First-principles data

| Crystal | Case | Theory | Remark | E_t − E_v (+2/0), a-Al2O3 [eV] |
|---|---|---|---|---|
| single oxygen vacancy co-decorated with H and F near the amorphous Al2O3/amorphous SiO2 heterointerface | 0.6 Å deep in a-Al2O3, measured from interface 1 | TASK | one site in one model; includes a wider rearrangement of the stack; the same calculation in HSE06 missed its lab check | 2.25 |